Calculated properties

- AlGa₃Se₆ in Cm: r2SCAN+SOC energy of mixing from Ga2Se3 and Al2Se3 in the I41md structure 1.497 meV/atom